First-principles data

Q: What does r2SCAN + T-matrix and Boltzmann transport give for Sb-site Si in zinc-blende gallium(III) antimonide (F-43m) (charge -1, no free-carrier scattering, 1e20 defects/cm³, 300 K, relaxation-time approximation) (remark: this method missed its lab check on dopants that give free carriers; the defect's scattering is probably a little low)?
A: The phonon frequency (below which 50% of the heat is carried) is 1.1 THz and the phonon mean free path (below which 50% of the heat is carried) is 570 nm.

Q: What does HSE06 ΔSCF on r2SCAN+rVV10 geometries give for a Cl atom (bonded to Si of the surface) of the adsorbed product of the step HfCl4 → HfCl3* + Cl* on clean Si(100)-p(2×2) surface with asymmetric dimers (coverage 0.85 per nm²) (remark: not checked against measurements; the product may have lower forms)?
A: The core-level Cl 2p3/2 binding-energy shift (relative to Cl bonded to Hf in gaseous HfCl4) is -2.18 eV.

Q: What does r2SCAN ΔSCF give for a Ga atom (with a share of the trapped electrons; neighbours O at 1.85, 1.87 and 1.92 Å; nearest metal In at 2.78 Å; 1.47 Å from the defect) at an O vacancy (charge 0; the missing O was bonded to 1 In, 1 Ga and 1 Zn; nearest metals Ga at 1.5 Å, In at 1.9 Å, Zn at 2.2 Å, Ga at 3.3 Å and Ga at 3.4 Å) in amorphous InGaZnO4 of low density (4.75 g/cm³) (remark: not checked against measurements; a learned potential made the glass)?
A: The core-level Ga 2p binding-energy shift (relative to its element's mean in the defect-free film) is -0.81 eV.

Q: What does RPBE//r2SCAN+rVV10 give for the reaction HF(g) → HF(surface, split or whole) on fluorinated alpha-Al2O3(0001) with 15.3 bridging F/nm², following adsorption of 5.8 HF/nm² (1.37 nm² cell) (remark: not checked against measurements; a rebuilt layer, which a real surface needn't reach)?
A: The mean reaction energy (from zero up to this coverage) is -0.42 eV and the mean reaction energy (from 4.4 per nm² up to this coverage) is -0.61 eV.